DFT results

| Compound | Symmetry | Method | ρ [g/cm³] | E_hull (compound itself excluded from the hull) [meV per atom] | Cohesive energy (E_coh) [eV per atom] |
|---|---|---|---|---|---|
| tetragonal Cd₂CuGaTe₄ | I4̄, tetragonal | r²SCAN+rVV10 | 5.91 | 12 | 2.89 |